First-principles data

When HfZr5RuS (P1) is calculated with PET-OMat-S (machine-learned potential), the average volume per atom is 21 Å³/atom. When the point defect Cd$_{\mathrm{Pd}}$ in trigonal Y$_3$Pd$_2$Sn$_3$ (No. 157) (1/6 substitution) is calculated with HSE06 hybrid DFT, the substitutional energy is 1.8 eV. We ran DFT (PBEsol) on the (101) surface of TiBi2 (I4/mcm) (8.9 Å film) and found that its surface energy γ is 0.8 J m-2. When SrPtCuAl5 (Imm2) is calculated with DFT (PBEsol), the compression modulus is 87 GPa. When WPd4 (I4/m) is calculated with HSE06 hybrid DFT, the density of electronic states g(E) within roughly 0.2 eV on either side of the Fermi level is 0.540 states/eV per atom. We ran r2SCAN+D3(BJ)-ATM on the point defect Bi$_{\mathrm{Sb}}$ in monoclinic VSbO$_5$ (No. 15) (1/4 substitution) and found that its substitutional energy is 2.6 eV. When the trigonal LaCoPoO$_6$(11-20) surface (No. 149) (10.4-Å-thick slab) is calculated with optPBE-vdW, the VBM depth below vacuum is 5.9 eV. We ran DFT (PBEsol) on RuIrCu3Al5 (Cm) and found that its average volume per atom is 14 Å³/atom. When Au substituting for In in rock-salt InP (Fm-3m) (1 in 27) is calculated with r2SCAN+SOC (remark: doubtful), the density of electronic states g(E) within roughly 0.4 eV on either side of the Fermi level is 0.381 states/eV per atom. When the point defect Na$_{\mathrm{K}}$ in orthorhombic CsKMgPb (No. 40) (1/8 substitution) is calculated with HSE06 hybrid DFT, the substitutional energy is 0.2 eV. We ran r2SCAN meta-GGA on the neutral point defect N$_{\mathrm{i}}$ in monoclinic Ca$_6$Ge$_2$O (No. 14) (calculated in a cell of 36 atoms) and found that its maximum atomic displacement in the host lattice is 0.148 Å. When tetragonal YCoSi (No. 129) is calculated with DFT-LDA, the density of electronic states g(E) within roughly 0.4 eV on either side of the Fermi level is 0.822 states/eV per atom. We ran SCAN+rVV10 on the tetragonal SrTiIr(100) surface (No. 129) (10.7-Å-thick slab) and found that its E$_{vac}$ − E$_F$ is 3.2 eV. We ran r2SCAN meta-GGA on the neutral point defect Ta$_{\mathrm{Rh}}$ in rhombohedral Ta$_3$V$_3$Rh$_2$ (No. 155) (calculated in a cell of 32 atoms) and found that its density of electronic states g(E) within roughly 0.4 eV on either side of the Fermi level is 0.802 states/eV per atom. We ran r2SCAN meta-GGA on Na3LiS4 (C222) (remark: doubtful) and found that its hole effective mass m$_h$* harmonically averaged over directions is 1.150 mₑ. We ran r2SCAN+rVV10 on orthorhombic RbKPtTe$_2$ (No. 44) and found that its effective mass of electrons is 0.42 mₑ. We ran PET-OMat-S (machine-learned potential) on tetragonal FeCoZn (No. 107) and found that its average volume per atom is 12 Å³/atom. We ran MACE-MPA-0 (machine-learned potential) on the (110) surface of MoRh3Al2 (P4/mmm) (4.0 Å film) and found that its surface energy γ is 2.1 J m-2. When the orthorhombic BaMo$_2$F$_8$(010) surface (No. 71) (8.3-Å-thick slab) is calculated with DFT (PBEsol) (remark: not the ground state), the VBM depth below vacuum is 4.8 eV. We ran r2SCAN+D3(BJ) on a neutral missing Te atom (site 2 of 2) in a sheet of Mo2SSeTe2 (36-atom supercell, referenced to the pure elements) and found that its E$_f$ is 2.3 eV. We ran TASK on a 2D slab of rhombohedral PtS$_2$ (No. 166) (1-layer) (remark: doubtful) and found that its hole effective mass m$_h$* harmonically averaged over directions is 1.252 mₑ. When the neutral point defect Vac$_{\mathrm{P}}$ in hexagonal MnMoP$_2$ (No. 194) (calculated in a cell of 32 atoms) is calculated with r2SCAN meta-GGA, the density of electronic states g(E) within roughly 0.4 eV on either side of the Fermi level is 0.524 states/eV per atom, the spin polarisation of the electronic states near the Fermi level is -29.81 %, the net μ$_{spin}$ per cell is 21.79 Bohr magnetons and the maximum spin magnetic moment on a single atom is 3.236 Bohr magnetons. We ran WC on the hexagonal K$_2$HfH$_6$(10-10) surface (No. 189) (5.4-Å-thick slab) and found that its EA is 0.8 eV. When the (110) surface of Tl2HgBr4 (C2/m) (8.4 Å film) is calculated with SCAN (remark: doubtful: it includes the strain energy of another functional's geometry), the surface energy γ is 0.1 J m-2.